Computed values

Calculations on a surface O atom (bonded to 2 Hf, and to Sn of the adsorbate; 0.1 Å below the adsorbate-free surface's top heavy atom) beside reacted Sn(NMe2)4 (turned into C8H25N4Sn (with H from the slab, on Hf and O)) on hydroxylated (001) surface of monoclinic HfO2 with 7.6 bridging OH groups per nm² (at a coverage of 0.95/nm²) with r2SCAN+rVV10 (remark: other products may be lower) yield a length of the O–Hf bond of 2.08 Å and a bond length between surface O and adsorbate Sn of 2.13 Å.